First-principles data

* hexagonal CuCNS in P6_3mc, Cu-site Rh, 1 of 8 replaced: optB88-vdW (remark: doubtful: it includes the strain energy of another functional's geometry) ΔE_sub 1.87 eV
* tetragonal cadmium indium oxide (CdIn2O4) in I4_1/amd, Cd-site Bi, 1 of 4 replaced: HSE06 hybrid DFT (remark: doubtful: it includes the strain energy of another functional's geometry) ΔE_sub 1.71 eV
* monoclinic AuCaSrN in P2_1/m, Ca-site Pb, 1 of 8 replaced: MACE-MPA-0 (machine-learned potential) ΔE_sub 1.64 eV
* monoclinic HgSr2O2Br2 in C2/m, Hg-site In, 1 of 4 replaced: MACE-MPA-0 (machine-learned potential) ΔE_sub -0.58 eV
* TiTaCr4 in F-43m, Mn substituting for Ti, 1 in 4: AM05 (remark: doubtful: it includes the strain energy of another functional's geometry) ΔE_sub 1.39 eV
* BaPbZr2O6 in Cm, S substituting for O (site 4 of 4), 1 in 18: HSE06 hybrid DFT (remark: doubtful: it includes the strain energy of another functional's geometry) ΔE_sub 3.58 eV
* rhombohedral Co3Y2Ge in R-3m, Y-site Sc, 1 of 8 replaced: MACE-MPA-0 (machine-learned potential) ΔE_sub -0.36 eV
* chalcopyrite CuBS2, S-site Br, 1 of 16 replaced: r2SCAN meta-GGA ΔE_sub 2.19 eV
* hexagonal MnTaB4 in P6/mmm, Mn-site Cu, 1 of 8 replaced: DFT (PBEsol) ΔE_sub 2.19 eV
* monoclinic TlKTe5 in Cm, Tl-site Hg, 1 of 4 replaced: r2SCAN meta-GGA ΔE_sub 1.16 eV
* zircon-type scandium orthovanadate, vanadium-site W, 1 of 6 replaced: r²SCAN-L (remark: doubtful: it includes the strain energy of another functional's geometry) ΔE_sub 2.56 eV
* monoclinic HgCu2SiS2Se2 in C2, Si-site B, 1 of 4 replaced: r²SCAN+D3(BJ)-ATM ΔE_sub 1.17 eV
* kotulskite (palladium monotelluride), Pd-site Hf, 1 of 16 replaced: r²SCAN+SOC ΔE_sub -0.84 eV
* InGa4As2Sb3 in Cm, P substituting for Sb (next to 4 Ga), 1 in 9: DFT (PBEsol) ΔE_sub -0.33 eV
* monoclinic ordered In0.75Ga0.25Sb in C2, Sb-site Te (site 1 of 2), 1 of 12 replaced: HSE06 hybrid DFT (remark: doubtful: it includes the strain energy of another functional's geometry) ΔE_sub -0.33 eV
* tetragonal TiZr4ScSi4 in P4/m, Si-site Ni, 1 of 16 replaced: r2SCAN meta-GGA ΔE_sub 1.61 eV
* hexagonal Al4Ag6Y in P-6m2, Ag-site Au (11-fold site), 1 of 18 replaced: mBEEF (remark: doubtful: it includes the strain energy of another functional's geometry) ΔE_sub -0.84 eV
* Hf3GeO8 in I-42m, In substituting for Hf (8-fold site), 1 in 12: MACE-MPA-0 (machine-learned potential) ΔE_sub 7.45 eV
* rhombohedral Ge5Si in R32, Si-site Sn, 1 of 8 replaced: mBEEF (remark: doubtful: it includes the strain energy of another functional's geometry) ΔE_sub 0.37 eV
* rhombohedral Mn3CrMg2S8 in R-3m, S-site P (next to 1 Mg and 3 Mn), 1 of 16 replaced: HSE06 hybrid DFT (remark: doubtful: it includes the strain energy of another functional's geometry) ΔE_sub 1.38 eV
* monoclinic Sn2Au in C2/c, Sn-site Al, 1 of 16 replaced: BLYP (remark: doubtful: it includes the strain energy of another functional's geometry) ΔE_sub -0.41 eV
* cubic Cr2Ti in Fd-3m, Ti-site Ta, 1 of 8 replaced: r²SCAN+SOC ΔE_sub -0.27 eV
* trigonal In3Ag5 in P3m1, Ag-site Pt (site 3 of 5), 1 of 20 replaced: r2SCAN meta-GGA (remark: doubtful) ΔE_sub 0.06 eV
* orthorhombic B5N3P2 in Imm2, N-site C (site 2 of 2), 1 of 21 replaced: r2SCAN meta-GGA ΔE_sub 1.17 eV